First-principles data

We ran r2SCAN+rVV10 on a neutral P atom on N's site in H-covered GaN(0001) surface (three out of four top-layer atoms carry H, 1.05 nm² simulation cell) and found that its Bader charge of the P atom (in the second atomic layer) is -0.99 e and its Bader charge of the P atom (in the sixth atomic layer) is -1.11 e.